Task: estimate the PET-MAD-S 1.6+D3(BJ) (machine-learned potential) result for the (001) surface plane of FeSi-type RuGe (slab thickness = 4.8 Å).
Answer: E_surf 1.91 J/m²

Q: What does revPBE give for ordered Rb₀.₅K₀.₅TcO₄ (space group I4̄, #82)?
A: The electron effective mass is 3.01 mₑ.